DFT results

Formula & Space group & Case & Method & Remark & Equilibrium activation energy of diffusion by Ti vacancies, from its most stable site (Ti-rich) [eV] & Equilibrium activation energy of diffusion by Ti vacancies, from its most stable site (Si-rich) [eV] \\
\hline
orthorhombic TiSi (titanium monosilicide) & Pnma, no. 62 & nickel impurity atoms dissolved, chemical-potential range limited by precipitation of the pure elements or by vacancies forming spontaneously, without other compounds as competing phases & RPBE on r2SCAN geometries & the same calculation in r2SCAN missed its lab check & 8.66 & 4.29 \\